Calculated properties

r2SCAN+rVV10 predicts that the face-centered cubic Au (111)/413 MAX phase AlTi$_4$N$_3$ (0001) interface has a work of separation of 4.79 J/m², a shortest distance across the interface of 2.77 Å and a contact potential difference Φ(Au) − Φ(AlTi$_4$N$_3$) of 0.254 eV. r2SCAN+rVV10 gives the cubic PbF$_2$ (110)/cubic CdS (110) interface a work of separation of 0.682 J/m², a shortest distance across the interface of 2.23 Å and an interfacial dipole energy of -1.11 eV. r2SCAN+rVV10 gives the hexagonal WS$_2$ (0001)/tetragonal CuInSe$_2$ (110) interface a work of separation of 0.237 J/m², a shortest distance across the interface of 3.28 Å and an interfacial dipole energy of -0.0426 eV. r2SCAN+rVV10 gives P63mc PbI2(0001) [4H polytype] on F-43m CdTe(111)B a work of separation of 0.267 J/m², a shortest distance across the interface of 3.41 Å and an interfacial dipole energy of -0.461 eV. r2SCAN+rVV10 predicts that the cubic KCl (100)/trigonal SrMg$_2$As$_2$ (10-11) interface has a work of separation of 0.413 J/m², a shortest distance across the interface of 2.55 Å and an interfacial dipole energy of -1.09 eV. r2SCAN+rVV10 predicts that the tetragonal MoO$_2$ (100)/hexagonal AlN (10-10) interface, fit 2 (remark: this method failed a lab check: work of separation) has a work of separation of 2.59 J/m². r2SCAN+rVV10 gives Im-3m Fe(110) on Fm-3m MgS(100), fit 2 (remark: this method failed a lab check: work of separation) a work of separation of 1.29 J/m². r2SCAN+rVV10 predicts that the cubic HfN (100)/bct In (001) interface has a work of separation of 1.31 J/m², a shortest distance across the interface of 2.56 Å and a contact potential difference Φ(HfN) − Φ(In) of -1.67 eV. r2SCAN+rVV10 gives R-3m Y2C(0001) on P21/m MoTe2(001) a work of separation of 2.29 J/m², a shortest distance across the interface of 3.00 Å and a contact potential difference Φ(Y$_2$C) − Φ(MoTe$_2$) of -0.713 eV. r2SCAN+rVV10 predicts that the cubic GaAs (100)/cubic ZnSe (100) interface, fit 2 has a work of separation of 2.50 J/m², a shortest distance across the interface of 2.39 Å and an interfacial dipole energy of -0.640 eV. r2SCAN+rVV10 predicts that a V (110) coating on X1 oxyorthosilicate-structured La$_2$SiO$_5$ (100) (remark: this method failed a lab check: a work of adhesion's change between two substrates) has a work of separation of 1.59 J/m², a work of adhesion (lesser of the work of separation and twice the metal surface energy) of 1.59 J/m² and a contact angle of 117 deg. r2SCAN+rVV10 predicts that the α-CaF$_2$ (111)/hexagonal ZnO (0001)B interface, fit 2 has a work of separation of 0.952 J/m², a shortest distance across the interface of 2.20 Å and an interfacial dipole energy of -0.659 eV.